First-principles data

OH-terminated amorphous Al2O3 (7.2 OH nm⁻²), surface O atom (bonded to H and Al, and to Al of the adsorbate; 0.2 Å below the adsorbate-free surface's top heavy atom) beside intact adsorbed AlHMe2, θ = 0.90 nm⁻² / r2SCAN+rVV10 (remark: one small patch, and a learned potential made the glass; the surface is metastable, as it has a lower form; a bond of the surface opens) / oxygen–hydrogen bond length: 0.96 Å / oxygen–aluminum bond length: 1.82 Å / d(O–Al_ads): 1.88 Å
(101)-oriented α-cristobalite SiO2 with a single-silanol surface concentration of 4.9 × 10¹⁴ cm⁻², surface O atom (bonded to H and Si, and to Hf of the adsorbate; level with the adsorbate-free surface's top heavy atom) beside the adsorbed product of the step O-Hf(NEtMe)3* + iPrOH → O-Hf(NEtMe)2(OiPr)* + HNEtMe (earlier: Hf(NEtMe)4 binds at O-H and loses NEtMe as HNEtMe), θ = 0.61 nm⁻² / r2SCAN+rVV10 (remark: the product may have lower forms) / oxygen–hydrogen bond length: 0.97 Å / oxygen–silicon bond length: 1.65 Å / d(O–Hf_ads): 2.54 Å
hydroxylated monoclinic HfO2(-111) surface (2.3 terminal OH/nm², 2.3 bridging OH/nm²), surface O atom (bonded to H and 2 Hf; 0.3 Å below the adsorbate-free surface's top heavy atom) beside the adsorbed product of the step O-H* + Ru(EtCp)2 → O-Ru(EtCp)* + EtCpH, θ = 0.76 nm⁻² / r2SCAN+rVV10 (remark: the product may have lower forms) / oxygen–hydrogen bond length: 0.96 Å / min. O-Hf bond distance: 2.18 Å / maximum O–Hf bond length: 2.31 Å